Relaxed structures from a DFT study of one Pb atom on free-standing monolayer 1H-MoS2 with Nb in place of one Mo

They can include metastable forms and reference structures, such as a clean host or a free molecule. Learned potentials proposed many of the starting structures, and made any amorphous part.

A slab (Mo26NbPbS54, net moment 1 μB), relaxed in r2SCAN+rVV10:
82
Lattice="14.2758 8.2421 0 -14.2758 8.2421 0 0 0 17" pbc="T T F"
Pb -4.016 3.126 5.821
S 0.017 1.862 8.027
S -4.735 4.573 8.046
S -1.56 4.587 8.045
S -9.506 7.307 8.043
S -6.342 7.316 8.039
S -3.152 7.319 8.048
S 9.501 7.284 8.039
S -4.756 10.049 8.046
S -7.93 10.055 8.048
S -6.349 12.79 8.048
S -3.176 12.783 8.043
S 3.183 12.795 8.047
S 6.342 12.798 8.04
S -1.608 15.514 8.019
S 1.626 15.532 8.027
S 1.608 4.581 8.052
S 4.764 4.562 8.054
S 0.02 7.324 8.054
S 3.186 7.318 8.056
S 6.346 7.3 8.053
S 7.928 10.042 8.051
S -11.095 10.059 8.053
S -1.575 10.059 8.051
S 1.6 10.061 8.055
S 4.769 10.053 8.053
S 11.135 10.053 8.053
S 0.011 12.799 8.051
Mo -1.567 2.769 9.604
Mo 1.605 2.752 9.606
Mo -6.35 5.48 9.587
Mo -3.14 5.489 9.605
Mo 0.019 5.495 9.61
Mo 3.186 5.489 9.613
Mo 6.35 5.47 9.61
Mo -11.081 8.224 9.604
Mo -7.922 8.22 9.6
Mo -4.752 8.217 9.6
Mo -1.573 8.232 9.608
Mo 1.602 8.234 9.613
Mo 4.771 8.226 9.613
Mo 7.933 8.213 9.607
Mo 11.086 8.194 9.587
Mo -9.511 10.971 9.608
Mo -6.342 10.962 9.605
Mo -3.172 10.961 9.605
Mo 0.01 10.973 9.609
Mo 3.189 10.972 9.61
Mo 6.356 10.97 9.607
Mo 9.513 10.96 9.602
Mo -4.762 13.703 9.601
Mo -1.591 13.697 9.599
Mo 1.603 13.706 9.605
Mo 4.769 13.716 9.601
Nb 0.002 16.468 9.6
S -4.75 4.563 11.138
S 11.116 10.045 11.133
S 0.01 1.857 11.179
S -1.57 4.581 11.171
S 1.602 4.576 11.169
S 4.766 4.559 11.168
S -9.502 7.305 11.16
S -6.339 7.299 11.154
S -3.161 7.315 11.162
S 0.014 7.322 11.169
S 3.186 7.317 11.172
S 6.353 7.301 11.168
S 9.517 7.293 11.159
S -7.927 10.048 11.162
S -4.756 10.044 11.161
S -11.097 10.055 11.161
S -1.579 10.06 11.165
S 1.599 10.065 11.168
S 4.774 10.059 11.168
S 7.942 10.05 11.165
S -6.341 12.79 11.164
S -3.175 12.789 11.16
S 0.006 12.806 11.159
S 3.188 12.802 11.164
S 6.358 12.807 11.157
S -1.622 15.525 11.172
S 1.622 15.534 11.179
